formula & system & functional & remark & result \\
\hline
interstitially incorporated C close to where the Al$_{2}$O$_{3}$ film meets the 4H-SiC(0001) substrate & 2.8 Å into the amorphous Al2O3 from interface 1, the Si face, (0001), of 4H-SiC against Al2O3, bonded to 1 Al + 2 O at charge +2, bonded to 2 Al + 1 H + 1 O at charge -2 & HSE06 hybrid DFT & one site in one model; its rebonding leaves an atom further out short of a bond; the defect moves or rebonds away from this site & net spin moment, q = 0 0.00 Bohr magnetons; minimum bond length at the C atom (C–H bond), charge state 0 1.107 Å; IAO atomic charge of C for the defect in charge state 0 -0.63 e \\
V_S–N pair near the amorphous HfO$_{2}$/1L MoS$_{2}$ heterointerface & distance to interface 1 = 1.5 Å, in 1L-MoS$_{2}$ & HSE06+D3(BJ) & one site in one model & net spin moment, q = -1 0.00 Bohr magnetons; minimum bond length at the N atom (N–Mo bond), charge state -1 1.997 Å; IAO atomic charge of N for the defect in charge state -1 -0.69 e \\
N dangling bond bonded to three Ga in the Si$_{3}$N$_{4}$/GaN(1$\bar{1}$00) interfacial region & d$_{int}$ = 1.1 Å (in GaN, from interface #2) & HSE06 hybrid DFT & one site in one model & net spin moment, q = 0 1 Bohr magnetons; minimum bond length at the N atom (N–Ga bond), charge state 0 1.894 Å; IAO atomic charge of N for the defect in charge state 0 -0.59 e; Hirshfeld spin population of the most spin-polarized atom, N, charge state 0 0.73 Bohr magnetons \\
H interstitial in the interfacial region of Al$_{2}$O$_{3}$ on In-terminated (001) InAs & 7.1 Å into the InAs from interface 1, the upper cation-terminated (001) face of InAs against Al2O3, bonded to 1 As at charge +1, bonded to 1 In at charge -1 & HSE06 hybrid DFT & one site in one model & net spin moment, q = 0 1 Bohr magnetons; minimum bond length at the H atom (H–As bond), charge state 0 1.562 Å; IAO atomic charge of H for the defect in charge state 0 -0.02 e; Hirshfeld spin population of the most spin-polarized atom, In, charge state 0 0.27 Bohr magnetons \\
vacancy on the Si sublattice near the nitrided SiO$_{2}$/4H-SiC interface on the polar faces & 6.4 Å into the 4H-SiC from interface 2, the C face, (000-1), of 4H-SiC against nitrided SiO2, at a site bonded to 4 C & HSE06 hybrid DFT & one site in one model; the defect moves or rebonds away from this site & net spin moment, q = +1 1 Bohr magnetons; R$_{min}$(C-C) across the vacancy (charge +1) 1.57 Å; Hirshfeld spin population of the most spin-polarized atom, C, charge state +1 0.51 Bohr magnetons \\
oxygen-vacancy–hydrogen complex near the interface of an amorphous HfO$_{2}$ film on amorphous SiO$_{2}$ & in the amorphous HfO$_{2}$, 2.0 Å away from interface 1 & HSE06 hybrid DFT & one site in one model; the passivant doesn't stay bonded at the defect & net spin moment, q = +2 1 Bohr magnetons; minimum bond length at the H atom (H–O bond), charge state +2 0.986 Å; IAO atomic charge of H for the defect in charge state +2 0.30 e; Hirshfeld spin population of the most spin-polarized atom, Hf, charge state +2 0.40 Bohr magnetons \\
O vacancy with 2 N in place of 2 O beside it near the interface of Al2O3 on GaN(0001) & 0.8 Å into amorphous Al$_{2}$O$_{3}$ from interface 1 (Ga face, (0001), of GaN) & HSE06 hybrid DFT & one site in one model; its depth differs with its charge & net spin moment, q = -1 1 Bohr magnetons; Hirshfeld spin population of the most spin-polarized atom, Ga, charge state -1 0.43 Bohr magnetons \\
NH$_{2}$-decorated Si dangling bond with three Si back-bonds near the HfO$_{2}$/Si(001) interface & 0.7 Å deep in Si, interface 2, bottom Si(001)/HfO$_{2}$ interface & HSE06 hybrid DFT & one site in one model; the passivant also bonds to other atoms; its depth differs with its charge & net spin moment, q = 0 0.00 Bohr magnetons \\
normal Si-Si bond with added nitrogen near the Si(001)/SiO$_{2}$ interface in model 2 & 1.9 angstroms inside the silicon from interface 1 & HSE06 hybrid DFT & one site in one model; the defect moves or rebonds away from this site & net spin moment, q = +1 0.00 Bohr magnetons; minimum bond length at the N atom (N–Si bond), charge state +1 1.695 Å; IAO atomic charge of N for the defect in charge state +1 -1.11 e \\
O vacancy with added 2 F near the interface of amorphous Al2O3 on SnO(001) & in the amorphous Al$_{2}$O$_{3}$, 1.1 Å away from interface 1 & HSE06+D3(BJ) & one site in one model & net spin moment, q = 0 0.00 Bohr magnetons \\
substitutional W on an Zn site with added H near the amorphous Al$_{2}$O$_{3}$/amorphous InGaZn$_{4}$O$_{7}$ interface & in the amorphous Al$_{2}$O$_{3}$, 0.0 Å away from interface 1 & HSE06 hybrid DFT & one site in one model; the passivant doesn't stay bonded at the defect; its depth differs with its charge & net spin moment, q = +3 2 Bohr magnetons; Hirshfeld spin population of the most spin-polarized atom, W, charge state +3 1.55 Bohr magnetons \\
Ge vacancy near the interface of pseudomorphic Si on Si0.75Ge0.25(001) & 2.1 Å into the Si$_{0.75}$Ge$_{0.25}$ from interface 1, site bonded to 4 Si & HSE06 hybrid DFT & one site in one model & net spin moment, q = 0 0.00 Bohr magnetons; R$_{min}$(Si-Si) across the vacancy (charge 0) 2.94 Å \\
As dangling bond (backed by one As, one Ga and one In) with added NH$_{2}$ near the interface of Al$_{2}$O$_{3}$ on As-terminated In$_{0.5}$Ga$_{0.5}$As(001) & interface 2: In$_{0.5}$Ga$_{0.5}$As(001)/Al$_{2}$O$_{3}$, lower In$_{0.5}$Ga$_{0.5}$As face, As termination, 1.3 Å into In$_{0.5}$Ga$_{0.5}$As & HSE06 hybrid DFT & one site in one model; the passivant also bonds to other atoms; the defect moves or rebonds away from this site; its depth differs with its charge & net spin moment, q = -1 1 Bohr magnetons; Hirshfeld spin population of the most spin-polarized atom, As, charge state -1 0.53 Bohr magnetons \\
interstitial H near the interface of SiO2 on relaxed Si0.25Ge0.75(001) & in Si$_{0.25}$Ge$_{0.75}$, 0.4 Å from interface 1, bonds to 2 Si in charge state +1, to 1 Si in charge state -1 & HSE06 hybrid DFT & one site in one model & net spin moment, q = 0 1 Bohr magnetons; minimum bond length at the H atom (H–Si bond), charge state 0 1.492 Å; IAO atomic charge of H for the defect in charge state 0 -0.19 e; Hirshfeld spin population of the most spin-polarized atom, Si, charge state 0 0.44 Bohr magnetons \\
V_O with 2 N substituting for 2 adjacent O, near the amorphous La$_{2}$O$_{3}$/amorphous SiO$_{2}$ interface & in the amorphous La$_{2}$O$_{3}$, 0.5 Å away from interface 1 & HSE06 hybrid DFT & one site in one model & net spin moment, q = -2 0.00 Bohr magnetons \\
C on O's site with added H near the interface of amorphous SiO2 on amorphous InGaZnO4 & 6.7 Å into the amorphous InGaZnO4 from interface 2 & HSE06 hybrid DFT & one site in one model; the passivant doesn't stay bonded at the defect; its depth differs with its charge & net spin moment, q = +7 0.00 Bohr magnetons \\
an O vacancy near the interface of orthorhombic HfO2(100) on amorphous Al2O3 & 4.2 Å into the amorphous Al2O3 from interface 1, at a site bonded to 3 Al & HSE06 hybrid DFT & one site in one model & net spin moment, q = 0 0.00 Bohr magnetons; R$_{min}$(Al-Al) across the vacancy (charge 0) 2.69 Å \\
Se substituted for the threefold N of a dangling bond backed by two Si and one Ga, near the interface of Si$_{3}$N$_{4}$ with the polar faces of Al$_{0.25}$Ga$_{0.75}$N & a-Si$_{3}$N$_{4}$, 1.3 Å from interface 1 on metal-polar Al$_{0.25}$Ga$_{0.75}$N(0001) & HSE06 hybrid DFT & one site in one model & net spin moment, q = 0 0.00 Bohr magnetons; minimum bond length at the Se atom (Se–Si bond), charge state 0 2.202 Å; IAO atomic charge of Se for the defect in charge state 0 -0.10 e \\
an O vacancy near the interface of HfO2/SiO2 on Si0.75Ge0.25(001) strained to Si & 2.8 Å into the amorphous SiO2 from interface 1, the upper (001) face of Si0.75Ge0.25 against SiO2, at a site bonded to 2 Si & HSE06 hybrid DFT & one site in one model & net spin moment, q = 0 0.00 Bohr magnetons; R$_{min}$(Si-Si) across the vacancy (charge 0) 2.69 Å \\
an O vacancy with added H near the interface of Al2O3 on Ge(001) & 0.4 Å into the amorphous Al2O3 from interface 1, the upper (001) face of Ge against Al2O3 & HSE06 hybrid DFT & one site in one model; its rebonding leaves an atom further out short of a bond & net spin moment, q = 0 1 Bohr magnetons; minimum bond length at the H atom (H–Ge bond), charge state 0 1.527 Å; IAO atomic charge of H for the defect in charge state 0 -0.01 e; Hirshfeld spin population of the most spin-polarized atom, Ge, charge state 0 0.39 Bohr magnetons \\
interstitial O near the interface of orthorhombic Hf0.5Zr0.5O2(100) on amorphous Al2O3 & 0.6 Å into the orthorhombic Hf0.5Zr0.5O2 from interface 1, bonded to 1 Al + 1 Hf + 1 O + 1 Zr at charge +2, bonded to 1 Al + 1 Hf + 1 Zr at charge -2 & HSE06 hybrid DFT & one site in one model; the defect moves or rebonds away from this site & net spin moment, q = -1 1 Bohr magnetons; minimum bond length at the O atom (O–Al bond), charge state -1 1.838 Å; IAO atomic charge of O for the defect in charge state -1 -0.78 e; Hirshfeld spin population of the most spin-polarized atom, O, charge state -1 0.62 Bohr magnetons \\
Ga on As's site near the interface of HfO2 on GaAs(110) & 1.1 Å into the GaAs from interface 1, the upper (110) face of GaAs against HfO2, at a site bonded to 3 Ga + 1 Hf & HSE06 hybrid DFT & one site in one model & net spin moment, q = -1 1 Bohr magnetons; d(Ga–Ga), shortest bond of the Ga atom, q = -1 2.410 Å; IAO atomic charge of Ga for the defect in charge state -1 -0.43 e; Hirshfeld spin population of the most spin-polarized atom, Ga, charge state -1 0.40 Bohr magnetons \\
interstitial O near the interface of amorphous HfO2 on amorphous InGaZn4O7 & 1.6 Å into the amorphous HfO2 from interface 2, bonded to 1 O at charge +2, bonded to 1 Hf + 1 In + 2 Zn at charge -2 & HSE06 hybrid DFT & one site in one model & net spin moment, q = 0 0.00 Bohr magnetons; d(O–O), shortest bond of the O atom, q = 0 1.453 Å; IAO atomic charge of O for the defect in charge state 0 -0.47 e \\